1. Fe-Cu-Ga compound Fe2CuGa (P4/mmm, tetragonal): r²SCAN + spin-orbit coupling magnetocrystalline anisotropy coefficient 0.39 MJ/m³, magnetic anisotropy ΔE 0.059 meV per magnetic atom, anisotropy field 0.80 T, magnetic hardness parameter 0.57, theoretical maximum energy product 293 kJ/m³
2. α-Bi2O3 (P21/c, monoclinic), Bi vacancy (V_Bi), site 4e at 0.02 0.18 0.36: HSE06 trap level E_t − E_v (0/-3) 0.91 eV, trap depth E_c − E_t (0/-3) 2.46 eV
3. Mn-Au-Zn compound MnAu3Zn (P21/m, monoclinic): r²SCAN + spin-orbit coupling Mn orbital moment for magnetization along the b axis -0.008 μB, m_orb(Mn) for M ∥ [1 0 0.26] -0.003 μB
4. LaMgTe2 (lanthanum magnesium telluride) (Amm2, orthorhombic): r²SCAN+rVV10 modulus of the magnesium nuclear quadrupole coupling e²Qq/h 7.19 MHz, highest NQR transition frequency for Mg 2.13 MHz
5. Ta-V-Mn compound TaV3Mn4 (Pmmm, orthorhombic): r²SCAN + spin-orbit coupling magnetocrystalline anisotropy coefficient 0.72 MJ/m³, magnetic anisotropy ΔE 0.070 meV per magnetic atom
6. CuCrSnS4 (copper chromium tin sulfide) (Imma, orthorhombic): r²SCAN + spin-orbit coupling orbital moment of Cr for a-axis magnetisation -0.018 μB, orbital moment per Cr atom (M ∥ c) -0.018 μB
7. Ga4SiO8 (C2/m, monoclinic), Al replacing Si (Al_Si), in the growth that favours it most: r²SCAN with HSE06 band edges (remark: further charges may be stable) formation energy (E_F = E_g/2) -0.39 eV
8. La-Ti-Ir-Zn compound LaTiIr2Zn (I-4m2, tetragonal): r²SCAN EFG tensor eigenvalue V_zz for Ir -23.1 ×10²¹ V/m², asymmetry parameter of the electric field gradient at Ir 0.57, modulus of the iridium nuclear quadrupole coupling e²Qq/h 455 MHz, highest NQR transition frequency for Ir 240 MHz
9. HgCd3Br8 (mercury cadmium bromide) (R-3m, rhombohedral): r²SCAN+rVV10 EFG tensor eigenvalue V_zz for Hg 1.96 ×10²¹ V/m², asymmetry parameter of the electric field gradient at Hg 0.00, modulus of the mercury nuclear quadrupole coupling e²Qq/h 18.3 MHz, highest NQR transition frequency for Hg 9.17 MHz
10. SrCo2Sb2 (I4/mmm): r²SCAN + spin-orbit coupling magnetocrystalline anisotropy coefficient -0.21 MJ/m³, magnetic anisotropy ΔE -0.071 meV per magnetic atom
11. Ba-Ca-Zn compound Ba3CaZn2 (P4/mmm, tetragonal): r²SCAN ω_p 2.48 eV, RMS Fermi velocity 3.35 ×10⁵ m/s, product of electrical resistivity ρ and carrier mean free path λ 28.5 ×10⁻¹⁶ Ω m², smallest principal plasma frequency 1.78 eV, maximum plasma frequency 2.77 eV, ρλ along the most favorable axis 23.2 ×10⁻¹⁶ Ω m²
12. NaHf2(AsO4)3 (R-3c, rhombohedral), Nb replacing Hf (Nb_Hf), in the growth that favours it most: r²SCAN with HSE06 band edges formation energy at the VBM for charge state +1 -2.73 eV, formation energy at the VBM for charge state 0 1.25 eV, formation energy at the VBM for charge state -1 4.88 eV, formation energy at the VBM for charge state -2 10.00 eV, formation energy at the VBM for charge state -3 13.94 eV